First-principles data

SevenNet-0 (machine-learned potential) run on CoCuSi2 (No. 31) (remark: doubtful: it relaxed to a cell whose proportions differ from the given one's by over 8%; without LO-TO splitting) finished: top zone-centre optical mode = 363 cm-1
SevenNet-l3i5 (machine-learned potential) run on ThCo2Sn2 (No. 129) (remark: without LO-TO splitting) finished: top zone-centre optical mode = 256 cm-1
DFT-PBEsol run on NbVN2 (No. 156) (remark: without LO-TO splitting) finished: top zone-centre optical mode = 668 cm-1
DFT-PBEsol run on Ti2HfCN2 (No. 139) (remark: without LO-TO splitting) finished: top zone-centre optical mode = 650 cm-1
EAM (force field) run on FeCoNi (No. 107) (remark: without LO-TO splitting) finished: top zone-centre optical mode = 263 cm-1
PET-OMat-S+D3(BJ) (machine-learned potential) run on HfSn2Se6 (No. 12) (remark: without LO-TO splitting) finished: top zone-centre optical mode = 237 cm-1
PET-MAD-S 1.6+D3(BJ) (machine-learned potential) run on Pt4Tl2Bi3I3 (No. 8) (remark: without LO-TO splitting) finished: top zone-centre optical mode = 154 cm-1
PET-OMat-S (machine-learned potential) run on MnFe2Ni3 (No. 47) (remark: without LO-TO splitting) finished: top zone-centre optical mode = 277 cm-1
PET-MAD-S 1.6 (machine-learned potential) run on GaAlNP (No. 160) (remark: without LO-TO splitting) finished: top zone-centre optical mode = 653 cm-1
SevenNet-0 (machine-learned potential) run on Mg3Zn2O5 (C2/m) (remark: without LO-TO splitting) finished: top zone-centre optical mode = 542 cm-1
DFT-PBEsol run on MoNi (No. 123) (remark: without LO-TO splitting) finished: top zone-centre optical mode = 246 cm-1
DFT-PBEsol run on InGaAlAs3 (No. 44) (remark: without LO-TO splitting) finished: top zone-centre optical mode = 358 cm-1
PET-OMAD-S+D3(BJ) (machine-learned potential) run on HfSnS2Se2 (No. 10) (remark: without LO-TO splitting) finished: top zone-centre optical mode = 317 cm-1
SevenNet-0 (machine-learned potential) run on CoNi2Al2 (No. 44) (remark: doubtful: it relaxed to a cell whose proportions differ from the given one's by over 8%; without LO-TO splitting) finished: top zone-centre optical mode = 405 cm-1
DFT-PBEsol run on TiMoAlC (P-3m1) (remark: without LO-TO splitting) finished: top zone-centre optical mode = 665 cm-1
PET-MAD-S 1.6 (machine-learned potential) run on In5P3AsSb (R3m) (remark: without LO-TO splitting) finished: top zone-centre optical mode = 326 cm-1
PET-MAD-S 1.6 (machine-learned potential) run on HfZrN2 (P4/mmm) (remark: without LO-TO splitting) finished: top zone-centre optical mode = 494 cm-1
DFT-PBE run on BiSi2TaO8 (I-4m2) (remark: without LO-TO splitting) finished: top zone-centre optical mode = 1020 cm-1
DFT-PBEsol run on ordered Na0.5Li0.5S (No. 12) (remark: without LO-TO splitting) finished: top zone-centre optical mode = 471 cm-1
DFT-PBEsol run on PdNiSi (P3m1) (remark: without LO-TO splitting) finished: top zone-centre optical mode = 369 cm-1
EAM (force field) run on W5Mo2 (No. 12) (remark: without LO-TO splitting) finished: top zone-centre optical mode = 256 cm-1
PET-MAD-S 1.6 (machine-learned potential) run on Hg2SSe (P3m1) (remark: without LO-TO splitting) finished: top zone-centre optical mode = 238 cm-1
EAM (force field) run on CoAgAl (P3m1) (remark: without LO-TO splitting) finished: top zone-centre optical mode = 277 cm-1
DFT-PBE run on RuNiAl2 (No. 123) (remark: without LO-TO splitting) finished: top zone-centre optical mode = 370 cm-1